Formula  Space group  System  Theory  Result
Bi2(SeO3)2(SeO4)  C2/c, #15  Cl_O, site 8f at 0.21 0.4 0.02  DD-RSH-CAM  transition level above valence band (+1/0) 3.11 eV; transition level below conduction band (+1/0) 3.17 eV; transition level above valence band (0/-1) 4.12 eV; transition level below conduction band (0/-1) 2.16 eV
(010) LaAgIn2 surface  Cmcm, #63  La termination above 2 In  DFT-r2SCAN  work function 3.2 eV
zinc diselenite  Pbcn, #60  N_O, site 4c at 0 0.43 0.25, in equilibrium with the phases into which the crystal would decompose  r2SCAN with HSE06 band edges  formation energy with Fermi level in mid gap 3.00 eV
CaB2O(OH)6·2H2O  P-1, #2  neutral V_B, site 2i at 0.12 0.82 0.84, B-rich  r2SCAN+rVV10  unrelaxed formation energy 12.31 eV; change of net moment 1 μB